DFT results

formula, symmetry, theory, longitudinal sound speed in the polycrystalline material [km s⁻¹], transverse wave speed cT in a polycrystalline solid [km s⁻¹], θD from elastic constants [K]
Zn4PbGeO8, F-43m, PBEsol, 5.585, 2.474, 370.3